| crystal | symmetry | case | method | remark | ¹⁸³W isotropic hyperfine coupling constant [MHz] |
|---|---|---|---|---|---|
| HfZrO4 | Pc | Sr on Hf's site next to W on Hf's site, polar orthorhombic phase, Hf and Zr in alternate (001) planes, charge -2, spin 1, about C1 symmetry, nucleus: W with 7 O at 2.00 to 2.20 Å, part of the defect and with the most spin | DD-PBE0 on HSE06 geometries | transition-metal guests' couplings missed their lab check; much of the isotropic part may be the PAW potential's error; the PAW potential made test molecules' isotropic parts too large; the orbital term is left out, and may be large; the isotropic part lacks core polarization | -196 |
| indium gallium zinc oxide | P2/m | W–Zn complex (W_In–Zn_Ga), Ga and Zn ordered in rows, charge 0, spin 1, on the In site with 6 O at a mean 2.19 Å, about Cs symmetry, nucleus: W with 6 O at 2.02 to 2.14 Å, part of the defect and with the most spin | HSE | transition-metal guests' couplings missed their lab check; sensitive to the k-mesh; much of the isotropic part may be the PAW potential's error; the PAW potential made test molecules' isotropic parts too large; rough, as it's sensitive to the k-mesh; the orbital term is left out, and may be large; the isotropic part lacks core polarization; in a test radical the isotropic part was over 25% off the all-electron value | -93.2 |
| monoclinic hafnium(IV) oxide | - | S–W complex (S_O–W_Hf), charge +1, spin 1/2, on the O site with 4 Hf at a mean 2.20 Å, about C1 symmetry, nucleus: W with 6 O at 1.86 to 2.37 Å and 1 S at 2.27 Å, part of the defect and with the most spin | DD-PBE0 on HSE06 geometries | transition-metal guests' couplings missed their lab check; much of the isotropic part may be the PAW potential's error; the PAW potential made test molecules' isotropic parts too large; the orbital term is left out, and may be large; the isotropic part lacks core polarization | -183 |
| zincblende gallium monoarsenide | - | W in an interstitial position, charge +2, spin 1, about C3v symmetry, nucleus: W with 4 Ga at 2.56 to 2.69 Å and 6 As at 2.78 to 2.85 Å, part of the defect and with the most spin | PBEsol on HSE06 geometries | transition-metal guests' couplings missed their lab check; much of the isotropic part may be the PAW potential's error; the PAW potential made test molecules' isotropic parts too large; the orbital term is left out, and may be large; the isotropic part lacks core polarization | -34.3 |
| zincblende SiGe | - | W substituting for Si, an ordered alloy, charge 0, spin 1, about Td symmetry, nucleus: W with 4 Ge at 2.48 to 2.49 Å, part of the defect and with the most spin | PBEsol on HSE06 geometries | transition-metal guests' couplings missed their lab check; much of the isotropic part may be the PAW potential's error; the PAW potential made test molecules' isotropic parts too large; the orbital term is left out, and may be large; the isotropic part lacks core polarization | -14.4 |